Relaxed structures from a DFT study of interstitial C near the interface of SiO2 on the polar faces of 4H-SiC (model 3)

They can include metastable forms and reference structures, such as a clean host or a free molecule. Learned potentials proposed many of the starting structures, and made any amorphous part.

A periodic cell (C183H16O124Si238, charge -1, net moment 1 μB), relaxed in HSE06:
561
Lattice="10.6704 11.089 0 -11.524 11.089 0 -0.2774 0.1456 26.3739" pbc="T T T"
C 4.137 4.5 0.596
C 3.272 7.497 0.583
C 3.687 15.571 0.624
C 2.85 18.556 0.595
C 0.036 0.051 0.747
C 1.958 2.181 0.745
C -0.966 3.013 0.736
C 1.158 5.22 0.747
C -5.59 9.629 0.691
C 5.506 9.654 0.679
C -3.495 11.866 0.691
C 7.61 11.878 0.663
C -6.493 12.609 0.706
C 4.599 12.613 0.718
C -1.395 14.096 0.749
C -4.377 14.846 0.697
C 6.703 14.847 0.696
C -1.8 5.966 0.794
C -4.789 6.698 0.779
C 6.317 6.712 0.769
C 0.333 8.172 0.801
C -2.584 8.972 0.819
C 8.515 8.961 0.821
C -8.686 10.406 0.83
C 2.408 10.413 0.844
C -0.392 11.141 0.767
C 1.528 13.269 0.768
C 0.724 16.303 0.76
C -2.228 17.053 0.812
C -0.092 19.256 0.8
Si -7.807 13.843 1.229
Si 0.729 3.498 1.341
Si -2.25 4.241 1.329
Si 2.872 5.745 1.256
Si -6.089 7.928 1.317
Si 5.012 7.947 1.297
Si -6.911 10.878 1.282
Si 4.184 10.885 1.295
Si -1.756 12.348 1.291
Si 9.345 12.353 1.278
Si -4.787 13.11 1.322
Si 6.31 13.11 1.319
Si 3.284 13.833 1.259
Si -2.671 15.328 1.342
Si -5.667 16.07 1.308
Si 5.415 16.061 1.32
Si 2.436 16.818 1.279
Si -0.103 6.454 1.373
Si -3.071 7.198 1.355
Si 2.029 8.66 1.382
Si -0.87 9.442 1.418
Si -3.923 10.171 1.378
Si 7.179 10.18 1.356
Si 0.297 14.582 1.356
Si -0.532 17.542 1.381
Si -3.495 18.289 1.371
Si 1.604 19.741 1.373
Si -1.296 20.531 1.411
Si -9.898 11.631 1.619
Si 1.195 11.631 1.638
C 0.747 3.499 3.231
C -2.244 4.236 3.22
C 2.887 5.732 3.172
C -3.082 7.212 3.237
C -6.091 7.935 3.208
C 5.008 7.944 3.196
C -3.933 10.157 3.246
C 7.168 10.16 3.233
C -6.93 10.885 3.196
C 4.166 10.886 3.207
C -1.797 12.362 3.211
C 9.302 12.364 3.2
C -4.798 13.108 3.207
C 6.301 13.106 3.205
C 3.293 13.846 3.18
C -7.802 13.852 3.159
C 0.318 14.585 3.244
C -2.669 15.324 3.231
C -5.664 16.07 3.197
C 5.428 16.064 3.205
C 2.455 16.815 3.188
C -3.51 18.302 3.248
C -0.098 6.458 3.254
C 2.039 8.666 3.267
C -0.922 9.423 3.291
C -0.526 17.547 3.261
C 1.613 19.752 3.26
C -1.347 20.514 3.287
C -9.91 11.631 3.409
C 1.186 11.63 3.425
Si 2.459 4.004 3.824
Si -3.524 5.472 3.841
Si 4.584 6.218 3.83
Si -5.225 11.384 3.848
Si -3.087 13.597 3.845
Si 8.011 13.596 3.839
Si -6.089 14.346 3.819
Si 5.008 14.339 3.827
Si 2.03 15.087 3.839
Si -3.95 16.562 3.848
Si 4.153 17.3 3.84
Si 0.31 1.793 3.904
Si -0.533 4.735 3.862
Si 1.611 6.943 3.871
Si -1.372 7.694 3.883
Si -4.377 8.428 3.853
Si 6.721 8.433 3.851
Si -7.356 9.167 3.863
Si 3.742 9.168 3.866
Si -2.22 10.65 3.878
Si 8.878 10.651 3.873
Si 5.875 11.382 3.85
Si -8.18 12.138 3.88
Si 2.916 12.134 3.897
Si -0.118 12.88 3.916
Si -0.96 15.825 3.871
Si 1.182 18.032 3.876
Si -1.8 18.785 3.886
Si 0.341 20.974 3.944
Si 0.766 9.883 3.953
C 2.462 4.004 5.727
C -3.522 5.474 5.734
C 4.585 6.22 5.727
C -4.378 8.427 5.742
C 6.718 8.431 5.744
C -5.226 11.383 5.738
C 5.873 11.382 5.742
C -3.089 13.602 5.739
C 8.008 13.601 5.735
C -6.084 14.348 5.717
C 5.014 14.343 5.723
C 2.034 15.088 5.738
C -3.949 16.566 5.739
C 4.158 17.304 5.732
C 0.319 1.789 5.782
C -0.527 4.74 5.753
C 1.611 6.952 5.762
C -1.379 7.695 5.769
C -7.36 9.174 5.754
C 3.738 9.174 5.76
C 0.76 9.9 5.822
C -2.23 10.647 5.766
C 8.866 10.648 5.763
C -8.196 12.137 5.765
C 2.902 12.133 5.779
C -0.108 12.876 5.792
C -0.953 15.83 5.759
C 1.183 18.041 5.765
C -1.807 18.786 5.772
C 0.332 20.991 5.815
Si -4.804 13.113 6.347
Si 0.758 3.516 6.381
Si -2.235 4.243 6.356
Si 2.887 5.724 6.375
Si -0.096 6.466 6.388
Si -3.091 7.199 6.366
Si -6.085 7.936 6.37
Si 5.013 7.938 6.377
Si 2.041 8.67 6.415
Si -0.955 9.414 6.413
Si -3.944 10.148 6.368
Si 7.154 10.149 6.376
Si -6.928 10.896 6.379
Si 4.172 10.893 6.391
Si -9.914 11.644 6.4
Si 1.184 11.641 6.41
Si -1.814 12.374 6.384
Si 9.285 12.374 6.383
Si 6.295 13.109 6.353
Si -7.784 13.866 6.365
Si 3.315 13.861 6.375
Si 0.329 14.604 6.388
Si -2.663 15.335 6.361
Si -5.661 16.076 6.351
Si 5.437 16.071 6.351
Si 2.459 16.81 6.377
Si -0.525 17.556 6.391
Si -3.52 18.292 6.371
Si 1.612 19.76 6.408
Si -1.383 20.506 6.413
C -2.228 4.25 8.234
C -3.086 7.203 8.244
C -3.944 10.142 8.25
C -4.807 13.111 8.225
C 6.291 13.108 8.233
C -7.793 13.866 8.243
C -2.655 15.343 8.238
C -5.665 16.08 8.235
C 5.434 16.074 8.234
C 0.761 3.517 8.266
C 2.882 5.73 8.263
C -0.091 6.479 8.274
C -6.09 7.935 8.253
C 5.008 7.938 8.264
C 2.036 8.678 8.3
C -0.954 9.421 8.299
C 7.154 10.142 8.261
C -6.937 10.895 8.257
C 4.162 10.892 8.27
C -9.92 11.647 8.29
C 1.178 11.644 8.3
C -1.811 12.372 8.254
C 9.288 12.372 8.254
C 3.307 13.861 8.252
C 0.332 14.606 8.272
C 2.454 16.815 8.263
C -0.522 17.568 8.277
C -3.515 18.297 8.252
C 1.607 19.767 8.292
C -1.382 20.512 8.3
Si -3.942 3.752 8.837
Si -4.372 14.846 8.829
Si 2.04 2.287 8.914
Si -0.951 3.008 8.869
Si 4.149 4.494 8.887
Si 1.18 5.243 8.909
Si -1.799 5.981 8.876
Si -4.791 6.712 8.862
Si 6.306 6.72 8.876
Si 3.306 7.443 8.932
Si 0.331 8.199 8.946
Si -2.658 8.916 8.912
Si 8.44 8.918 8.927
Si -5.656 9.659 8.877
Si 5.443 9.66 8.898
Si -8.641 10.406 8.909
Si 2.459 10.404 8.927
Si -0.538 11.15 8.925
Si 10.561 11.15 8.926
Si -3.52 11.873 8.854
Si 7.579 11.873 8.864
Si -6.524 12.629 8.865
Si 4.575 12.624 8.882
Si 1.613 13.375 8.918
Si -1.382 14.096 8.87
Si 3.723 15.578 8.887
Si 0.75 16.333 8.908
Si -2.231 17.077 8.886
Si 2.877 18.53 8.915
Si -0.1 19.289 8.941
C -0.949 3.001 10.742
C -3.937 3.755 10.698
C -4.784 6.717 10.734
C -3.528 11.861 10.721
C 7.573 11.863 10.73
C -6.536 12.629 10.744
C -1.384 14.088 10.742
C -4.369 14.848 10.686
C -0.115 0.072 10.829
C 4.138 4.496 10.775
C 1.173 5.249 10.802
C -1.782 5.988 10.755
C 3.295 7.442 10.839
C -2.65 8.907 10.816
C -5.661 9.653 10.757
C 5.439 9.655 10.78
C -8.644 10.413 10.799
C 2.455 10.413 10.82
C -0.548 11.16 10.826
C 4.562 12.623 10.765
C -9.481 13.385 10.817
C 1.614 13.388 10.818
C 3.713 15.581 10.776
C 0.742 16.342 10.799
C -2.218 17.088 10.771
C -5.212 17.816 10.751
C 2.868 18.528 10.817
C -3.072 19.999 10.835
C 0.337 8.217 10.859
C -0.092 19.307 10.853
Si -2.217 4.252 11.305
Si -5.227 4.987 11.297
Si -4.808 13.116 11.27
Si 6.291 13.109 11.291
Si -2.653 15.345 11.298
Si -5.654 16.082 11.296
Si 0.738 3.525 11.403
Si -3.079 7.162 11.422
Si -6.079 7.922 11.376
Si 5.018 7.929 11.42
Si -3.95 10.141 11.371
Si 7.152 10.144 11.398
Si -6.929 10.898 11.381
Si 4.171 10.891 11.425
Si -9.919 11.656 11.427
Si 1.173 11.66 11.426
Si -1.865 12.387 11.412
Si 9.238 12.393 11.413
Si 0.304 14.617 11.393
Si 2.864 5.712 11.477
Si -0.089 6.487 11.454
Si -9.05 8.705 11.478
Si 2.05 8.706 11.513
Si -0.957 9.441 11.492
Si -7.767 13.876 11.464
Si 3.328 13.871 11.472
Si 2.439 16.8 11.46
Si -0.52 17.581 11.457
Si -3.517 18.264 11.466
Si -1.376 20.534 11.506
C -2.186 4.268 13.127
C -5.246 4.995 13.109
C -4.815 13.094 13.076
C 6.284 13.088 13.1
C -2.629 15.359 13.113
C -5.672 16.086 13.1
C -6.075 7.887 13.246
C -3.966 10.114 13.242
C 0.711 3.533 13.279
C -3.076 7.113 13.341
C 5.017 7.893 13.285
C 7.148 10.126 13.257
C -6.907 10.894 13.262
C 4.191 10.886 13.314
C -9.915 11.69 13.305
C 1.163 11.702 13.296
C -1.926 12.4 13.332
C 9.188 12.412 13.323
C 0.269 14.634 13.263
C 2.851 5.691 13.426
C -0.068 6.502 13.364
C -9.016 8.738 13.406
C -0.963 9.467 13.428
C -7.73 13.882 13.44
C 2.431 16.785 13.406
C -0.494 17.601 13.373
C -3.521 18.223 13.406
C 2.072 8.744 13.452
C 3.357 13.881 13.454
C -1.363 20.564 13.452
Si 0.24 1.809 13.816
Si -2.815 2.666 13.846
Si -4.363 8.355 13.821
Si -5.2 11.432 13.758
Si 5.908 11.419 13.805
Si -0.203 12.913 13.811
Si -3.251 13.758 13.838
Si 4.198 17.234 13.845
Si -0.576 4.779 13.882
Si -3.564 5.274 13.863
Si 4.626 6.148 13.854
Si 6.705 8.395 13.938
Si -7.244 9.171 13.942
Si -8.164 12.124 13.907
Si 2.917 12.115 13.924
Si -5.878 14.407 13.871
Si 5.219 14.399 13.882
Si -1.029 15.876 13.863
Si -3.999 16.371 13.873
Si 2.388 3.928 14.034
Si 1.636 7.015 14.042
Si -1.39 7.696 13.986
Si -10.29 10.007 14.048
Si 0.766 10.017 14.027
Si -2.326 10.665 13.965
Si 8.791 10.683 13.966
Si 1.949 15.034 14.008
Si 1.223 18.106 14.017
Si -1.819 18.797 14.015
Si 3.864 9.159 14.061
C -3.934 3.748 15.089
C -4.365 14.825 15.08
O 0.102 1.856 15.425
O 4.819 5.835 15.435
O -4.403 8.231 15.443
O -5.054 11.646 15.374
O 6.075 11.612 15.416
O -0.387 13.057 15.414
O -0.832 4.871 15.517
H -1.41 7.681 15.467
O 6.608 8.441 15.524
O -8.098 11.929 15.529
O 2.901 11.918 15.543
O -1.376 15.974 15.486
O 4.398 17.017 15.456
H -1.795 18.787 15.496
O -6.869 9.148 15.571
O -2.634 10.648 15.598
O 8.562 10.739 15.595
O 1.581 14.825 15.636
O 1.383 18.322 15.649
O 2.047 3.63 15.662
O 1.706 7.188 15.68
O 4.206 9.099 15.671
O -10.073 10.246 15.694
O 0.824 10.337 15.652
H -3.922 3.739 16.173
H -4.37 14.813 16.164
Si -3.973 11.068 16.427
Si 1.009 2.636 16.499
Si -5.556 8.726 16.464
Si 7.222 11.101 16.453
Si 0.533 13.852 16.471
Si -9.124 11.255 16.582
Si 1.778 11.328 16.553
Si 5.486 8.821 16.814
Si 4.822 5.996 17.034
Si -0.511 4.884 17.103
Si -1.064 16.052 17.066
Si 4.252 17.119 17.053
Si 1.894 6.796 17.243
O -4.797 9.924 17.246
Si 1.429 17.875 17.204
O -9.82 12.531 17.319
O 1.214 12.671 17.287
O 5.654 7.284 17.445
O 6.582 9.958 17.362
O 7.571 12.368 17.399
O 0.101 17.062 17.426
O -0.026 3.388 17.484
O 0.746 5.744 17.54
O 3.297 6.094 17.52
O -5.913 7.519 17.475
O -3.564 12.216 17.463
O -0.467 14.614 17.48
O 2.716 16.955 17.471
O -6.107 15.739 17.693
O -8.387 10.535 17.815
O 2.267 10.54 17.812
O 5.053 15.94 17.783
O -1.692 5.526 18.004
O -2.222 16.615 18.043
O 4.395 9.26 18.109
O 1.701 7.887 18.411
O 1.412 18.937 18.425
Si -3.893 12.693 18.946
Si 7.236 12.786 18.899
O -4.479 14.189 18.957
O 6.64 14.291 18.976
Si -5.81 15.088 19.125
Si 5.295 15.164 19.18
C 4.071 9.48 19.37
Si -8.529 10.522 19.428
Si 2.502 10.509 19.397
Si -1.487 6.258 19.456
O -0.632 7.64 19.5
Si -1.853 17.332 19.474
O -1 18.724 19.451
O 6.162 11.801 19.613
O -7.047 14.167 19.605
O 4.05 14.216 19.587
O -4.961 11.714 19.685
O 8.619 12.711 19.746
Si 0.496 19.295 19.726
Si 0.879 8.197 19.773
O -9.946 9.815 19.84
O -2.508 12.666 19.785
O -2.972 6.647 19.932
O -7.273 9.617 19.931
O 1.15 9.782 20.023
O -8.497 12.004 20.09
O 2.591 12.01 20.074
O -3.265 17.654 20.143
O -5.533 16.231 20.221
O -5.147 5.189 20.33
O -1.007 16.237 20.342
O -0.761 5.152 20.403
O -5.243 7.843 20.485
Si -4.347 6.527 20.749
O 6.032 7.735 20.712
Si 3.43 13.228 20.728
Si -7.678 13.232 20.764
Si -4.695 17.454 20.838
Si 4.9 8.87 20.885
Si -6.32 8.918 21.033
O 1.341 7.487 21.166
Si 5.89 11.671 21.211
O 0.957 18.705 21.175
Si -5.23 11.659 21.291
Si 8.679 12.699 21.352
Si -2.472 12.794 21.386
O 5.626 10.142 21.646
O 4.631 12.596 21.609
O -5.49 10.127 21.744
O -6.501 12.574 21.664
O -8.565 14.153 21.747
Si -0.703 4.444 21.849
O 2.562 14.128 21.752
O -2.119 14.303 21.796
Si -1.114 15.566 21.805
O -1.474 3.037 21.856
O 3.768 8.269 21.902
O 7.201 12.323 21.922
O 9.669 11.576 21.953
O -1.398 11.792 22.041
O -3.923 12.333 21.972
O 2.954 5.734 22.103
O -7.271 8.111 22.052
O 2.367 16.765 22.101
Si 2.53 7.303 22.247
O -3.965 6.379 22.319
Si 2.058 18.342 22.302
O 0.782 4.267 22.43
O 0.302 15.149 22.426
O -4.41 17.076 22.392
Si 2.387 4.304 22.605
Si 1.898 15.305 22.618
O -1.781 16.655 22.785
O -1.514 5.372 22.87
O -2.387 9.698 23.289
O -2.669 20.569 23.287
Si -2.866 5.994 23.424
Si 9.51 10.954 23.425
Si -3.216 16.909 23.445
Si -1.615 11.108 23.477
O 2.07 7.622 23.813
O 1.619 18.65 23.87
O -11.223 11.045 24.112
O -0.149 11.049 24.148
O 2.804 4.2 24.187
O -2.352 7.304 24.203
O 2.278 15.249 24.209
O -3.028 18.234 24.323
Si -3.011 8.733 24.425
O 8.552 11.776 24.423
Si -3.463 19.754 24.434
O 6.456 8.72 24.512
O -2.513 11.987 24.49
O -3.525 15.76 24.522
O -3.489 5.064 24.562
O -4.607 8.543 24.575
O -6.13 15.389 24.61
O -7.101 9.05 24.699
O 3.957 9.155 24.689
O -5.089 11.012 24.672
O 5.885 11.201 24.7
O -4.575 13.432 24.718
O 6.89 13.59 24.668
O 4.817 15.084 24.66
O 4.101 6.457 24.779
O 3.671 17.435 24.777
Si 3.175 7.769 25.036
Si 3.977 4.872 25.103
Si -7.903 7.679 25.06
Si 3.484 15.855 25.126
Si -5.683 9.608 25.218
Si 5.371 9.736 25.192
Si -3.957 12.052 25.216
Si 7.168 12.098 25.178
Si -4.718 14.934 25.22
Si 6.324 14.972 25.221
Si -10.704 11.486 25.565
Si 0.391 11.489 25.59
O 1.361 1.968 25.72
O 0.937 13.056 25.743
O -2.531 9.4 25.81
O -9.354 10.556 25.797
O 1.737 10.555 25.812
O -2.929 20.396 25.81
H -1.213 3.185 26.012
H 0.821 5.358 26.023
H 6.066 6.864 26.048
H -6.752 12.738 25.982
H 4.321 12.743 25.994
H -1.64 14.273 26.027
H 0.392 16.44 26.037
H -2.049 6.132 26.079
H -5.046 6.838 26.06
H 0.055 8.332 26.079
H -2.481 17.216 26.098
H -0.373 19.412 26.078
